Computed values

crystal; space group; theory; remark; result
TaFe2Rh; P4mm; r²SCAN; the magnetic order is undecided; magnetization M 1.32 μ_B/atom
SrBiNbO₅; P1̄; r²SCAN; -; calculated direct gap E_g^dir 3.09 eV
NaLiMg₃S₄; P3m1; r2SCAN+rVV10; -; "density 2.06 g cm⁻³; signed distance to the hull of all other phases (positive above) 35 meV/atom; cohesion energy 3.85 eV/atom"
Be₃₇Si₅P₂₆; C222; HSE06; -; calculated direct gap E_g^dir 1.30 eV
Co₃Rh₅; R3̄m; r²SCAN; -; "largest local moment 2.20 Bohr magnetons; net magnetization 0.33 T; absolute DOS spin polarization at E_F 6 %; energy by which FM order is favored over the best competing order -28 meV per magnetic atom"
LiMgGaAlPbBi; P3m1; r²SCAN; -; volume 24.5 A^3/atom
Cs₂MnCl₇; I4/mmm; HSE06; -; "calculated direct gap E_g^dir 2.77 eV; density 2.92 g cm⁻³; signed distance to the hull of all other phases (positive above) 45 meV/atom"
WSbO₅; P1; r2SCAN+rVV10; -; "density 7.31 g cm⁻³; signed distance to the hull of all other phases (positive above) 27 meV/atom; cohesion energy 5.61 eV/atom"
Li₃Mg₂Ni₂RuO₈(201) surface; Cmm2; r²SCAN; may be polar; surface energy γ 1.33 J m⁻²
Zr₃Si; P4₂/n; r²SCAN; -; "density 6.07 g cm⁻³; signed distance to the hull of all other phases (positive above) 24 meV/atom; DOS at E_F 1.02 per eV per atom"
WMn4SiB2; I4/mcm; r²SCAN; -; "G-modulus 115 GPa; elastic modulus 277 GPa"
PbHg₂F₆; Immm; GW (G₀W₀@r2SCAN); -; calculated E_gap 4.24 eV